First-principles data

tetragonal niobium trialuminide [I4/mmm], Ir_Nb center | optB86b-vdW on r2SCAN geometries (remark: not checked against measurements) | heat of solution of iridium (references: bulk Ir and bulk Nb) 0.50 eV
hexagonal niobium disilicide [P6_222], Cd_Nb center | PBEsol on r2SCAN geometries (remark: not checked against measurements) | heat of solution of cadmium (references: bulk Cd and bulk Nb) 4.25 eV
cubic Mo3Al [Pm-3n], Cr_Al center | PBEsol on r2SCAN geometries (remark: not checked against measurements) | heat of solution of chromium (references: bulk Cr and bulk Al) 1.80 eV
hexagonal pentatitanium trisilicide [P6_3/mcm], Cd_Si center | RPBE on r2SCAN geometries (remark: not checked against measurements) | heat of solution of cadmium (references: bulk Cd and bulk Si) 2.95 eV
orthorhombic titanium disilicide [Cmcm], Ag_Ti center | PBEsol on r2SCAN geometries (remark: not checked against measurements) | heat of solution of silver (references: bulk Ag and bulk Ti) 4.52 eV
ScAl [Pm-3m], Mg on Al's site, rich limits set by the pure elements or spontaneous vacancies, ignoring other compounds | RPBE on r2SCAN geometries (remark: not checked against measurements) | defect formation energy of dissolved Mg, Sc-rich chemical potentials, bulk Mg reference -0.36 eV | defect formation energy of dissolved Mg, Al-rich chemical potentials, bulk Mg reference 0.51 eV
ZrSi2 [Cmcm], Mo on Zr's site, rich limits set by the pure elements or spontaneous vacancies, ignoring other compounds | optB86b-vdW on r2SCAN geometries (remark: not checked against measurements) | defect formation energy of dissolved Mo, Zr-rich chemical potentials, bulk Mo reference 2.24 eV | defect formation energy of dissolved Mo, Si-rich chemical potentials, bulk Mo reference 0.23 eV
single interstitial K atom in a-Pd80Si20, initially placed in the largest voids and relaxed, averaged over sites | PBEsol on r2SCAN geometries (remark: not checked against measurements; a learned potential made the glass) | incorporation energy with respect to bulk K 2.02 eV | solution energy at the saddle point of the lowest-barrier hop, relative to bulk K 3.33 eV
hexagonal ruthenium metal [P6_3/mmc], one argon atom captured by a single vacancy, Ar with 12 Ru in its coordination shell, energy to create the vacancy included, uptake from Ar gas | r2SCAN+rVV10 on rescaled r2SCAN geometries (remark: not checked against measurements) | solution energy without ZPE correction 8.80 eV | energy of solution corrected for zero-point vibrations using r2SCAN frequencies 8.83 eV
cubic rhodium aluminide [Pm-3m], Ga_Rh center | RPBE on r2SCAN geometries (remark: not checked against measurements) | heat of solution of gallium (references: bulk Ga and bulk Rh) 3.13 eV
cubic cobalt disilicide [Fm-3m], Y_Si center | optB86b-vdW on r2SCAN geometries (remark: not checked against measurements) | heat of solution of yttrium (references: bulk Y and bulk Si) 1.74 eV
orthorhombic titanium monosilicide [Pnma], Fe_Ti center, element-rich limits at μi = μi(pure element) or where a vacancy formation energy reaches zero, other compounds neglected | r2SCAN (remark: not checked against measurements) | defect formation energy of dissolved Fe, Ti-rich chemical potentials, bulk Fe reference 2.37 eV | defect formation energy of dissolved Fe, Si-rich chemical potentials, bulk Fe reference 0.76 eV
NiSi2 [Fm-3m], W on Ni's site, rich limits set by the pure elements or spontaneous vacancies, ignoring other compounds | optB86b-vdW on r2SCAN geometries (remark: not checked against measurements) | defect formation energy of dissolved W, Ni-rich chemical potentials, bulk W reference 2.12 eV | defect formation energy of dissolved W, Si-rich chemical potentials, bulk W reference 1.14 eV
single interstitial Li atom in a-HfSiO4, charge +1, Fermi level at the gap centre, ⟨lowest-energy site⟩ averaged over the simulation cells | HSE06 on r2SCAN geometries (remark: not checked against measurements; a learned potential made the glass; the glass settled further in some cells) | dissolution energy with respect to a free Li atom -4.46 eV
single interstitial Mo atom in a-TiSi2O6, charge +3, Fermi level at the gap centre, ⟨lowest-energy site⟩ averaged over the simulation cells | HSE06 on r2SCAN geometries (remark: not checked against measurements; a learned potential made the glass) | dissolution energy with respect to a free Mo atom -4.60 eV
single interstitial Pt atom in a-Ir45Ta55, initially placed in the largest voids and relaxed, averaged over sites | RPBE on r2SCAN geometries (remark: not checked against measurements; a learned potential made the glass) | incorporation energy with respect to bulk Pt -0.72 eV | solution energy at the saddle point of the lowest-barrier hop, relative to bulk Pt 0.60 eV
hexagonal tantalum disilicide [P6_222], Re_Ta center, element-rich limits at μi = μi(pure element) or where a vacancy formation energy reaches zero, other compounds neglected | optB86b-vdW on r2SCAN geometries (remark: not checked against measurements) | defect formation energy of dissolved Re, Ta-rich chemical potentials, bulk Re reference 0.84 eV | defect formation energy of dissolved Re, Si-rich chemical potentials, bulk Re reference -0.52 eV
OsAl [Pm-3m], In on Os's site | optB86b-vdW on r2SCAN geometries (remark: not checked against measurements) | heat of solution of indium (references: bulk In and bulk Os) 1.24 eV
extra Cs atom in porous organosilicate dielectric (SiCOH) with 2 CH3 : 3 Si, charge +1, Fermi level at the gap centre, ⟨lowest-energy site⟩ averaged over the simulation cells | r2SCAN+rVV10 on r2SCAN geometries (remark: not checked against measurements; the glass is a bond-switching model) | incorporation energy with respect to bulk Cs -2.21 eV | dissolution energy with respect to a free Cs atom -2.98 eV
tetragonal ruthenium(IV) oxide [P4_2/mnm], Cl at a vacancy trap on the O sublattice, Cl adjacent to 3 Ru and 5 O, including the cost of creating the vacancy, HCl as Cl source with H2 as by-product, elemental reservoir for the removed O | r2SCAN (remark: not checked against measurements; run without spin, though r2SCAN would give the crystal moments) | solution energy without ZPE correction 3.71 eV | E_sol (with ZPE) 3.73 eV
borosilicate glass with 4 B per 15 Si and one extra Ir atom, charge -1, Fermi level at the gap centre, ⟨lowest-energy site⟩ averaged over the simulation cells | DD-PBE0 on r2SCAN geometries (remark: not checked against measurements; the glass is a bond-switching model) | dissolution energy with respect to a free Ir atom 1.03 eV
Ta2N [P-31m], Cd on Ta's site, rich limits set by the pure elements or spontaneous vacancies, ignoring other compounds | RPBE on r2SCAN geometries (remark: not checked against measurements) | defect formation energy of dissolved Cd, Ta-rich chemical potentials, bulk Cd reference 3.26 eV | defect formation energy of dissolved Cd, N-rich chemical potentials, bulk Cd reference 2.08 eV
trigonal tungsten semicarbide [P-31m], vanadium-on-W substitution, element-rich limits at μi = μi(pure element) or where a vacancy formation energy reaches zero, other compounds neglected | PBEsol on r2SCAN geometries (remark: not checked against measurements) | defect formation energy of dissolved V, W-rich chemical potentials, bulk V reference -1.02 eV | defect formation energy of dissolved V, C-rich chemical potentials, bulk V reference -1.12 eV
tetragonal TiTaN2 [I4_1/amd], F at a vacancy trap on the Ta sublattice, F next to 6 N and 2 Ta and 1 Ti, one Ti atom moved from its own site to a site of Ta, including the vacancy's formation, F taken from HF with release of H2, removed Ta referred to the pure element | PBEsol on rescaled r2SCAN geometries (remark: not checked against measurements; the real crystal is probably full of vacancies, unlike this ideal one) | solution energy without ZPE correction 3.50 eV | energy of solution corrected for zero-point vibrations using r2SCAN frequencies 3.46 eV
trigonal divanadium nitride [P-31m], Fe_N center, lowest-energy inequivalent site | PBEsol on r2SCAN geometries (remark: not checked against measurements) | heat of solution of iron (references: bulk Fe, N2) 5.65 eV
extra Sr atom in porous organosilicate dielectric (SiCOH) with 2 CH3 : 3 Si, charge +1, Fermi level at the gap centre, ⟨lowest-energy site⟩ averaged over the simulation cells | PBEsol on r2SCAN geometries (remark: not checked against measurements; the glass is a bond-switching model) | incorporation energy with respect to bulk Sr -0.29 eV | dissolution energy with respect to a free Sr atom -2.10 eV
hexagonal molybdenum monocarbide [P-6m2], Bi_C center, element-rich limits at μi = μi(pure element) or where a vacancy formation energy reaches zero, other compounds neglected | RPBE on r2SCAN geometries (remark: not checked against measurements) | defect formation energy of dissolved Bi, Mo-rich chemical potentials, bulk Bi reference 9.45 eV | defect formation energy of dissolved Bi, C-rich chemical potentials, bulk Bi reference 9.82 eV
hexagonal Ta5N6 [P6_3/mcm], Os_i center | r2SCAN (remark: not checked against measurements; the ideal crystal is unstable in this method) | heat of solution of Os from bulk osmium 5.55 eV
cubic tantalum metal [Im-3m], Hf_Ta center | optB86b-vdW on r2SCAN geometries (remark: not checked against measurements) | heat of solution of Hf from bulk hafnium 0.40 eV
single interstitial Re atom in a-TaC, initially placed in the largest voids and relaxed, averaged over sites | RPBE on r2SCAN geometries (remark: not checked against measurements; a learned potential made the glass; the glass settled further at some sites; an estimate, as the glass settled further at some sites) | incorporation energy with respect to bulk Re 0.18 eV
extra Ta atom in organosilicate glass (SiCOH) with CH2 as a quarter of its bridges, charge state 0, averaged over the lowest-energy site in each cell | PBEsol on r2SCAN geometries (remark: not checked against measurements; the glass is a bond-switching model) | incorporation energy with respect to bulk Ta 4.17 eV | dissolution energy with respect to a free Ta atom -4.77 eV
cubic trinickel aluminide [Pm-3m], Br at a vacancy trap on the Ni sublattice, relative to the vacancy-free host, Br adjacent to 8 Ni and 4 Al, HBr as Br source and H2 as by-product, pure Ni as reservoir for the removed Ni | r2SCAN (remark: not checked against measurements; run without spin, though r2SCAN would give the crystal moments) | solution energy without ZPE correction 3.41 eV | E_sol (with ZPE) 3.40 eV